Calculated properties

We ran r2SCAN+rVV10 on NiCe2SiI2 [No. 156] and found that its electron effective mass m_n* (density of states) is 12 m_e, its conduction band effective density of states N_c at 300 K is 1.1e+21 cm⁻³, its energy offset of the next same-spin conduction band is 0.18 eV, its energy distance to the bottom of the conduction band of opposite spin is 0.25 eV, its m_h* is 1.3 m_e and its DOS effective mass m*_DOS (holes) is 2.0 m_e.